formula; space group; case; functional; electronic DOS in a window of about ±0.4 eV centered on the Fermi energy [states/eV per atom]
AuNi8La3; Cm; neutral La vacancy defect (next to 4 La and 12 Ni), 36-site supercell; optB88-vdW; 0.903
NiPdScMg; F-43m; neutral Pd on the Sc site, 32-site supercell; r2SCAN+rVV10; 0.548
WMoRuCo5; Amm2; -; WC; 0.904
Zn3Cu2Ni; P-3m1; -; PBEsol; 0.348